First-principles data

Ba2SrRuO6 [I4/m] (-1% biaxial strain in the (001) plane) was studied in SOGGA11 (remark: not the ground state), where its atomic volume equals 16.0 Å³ per atom.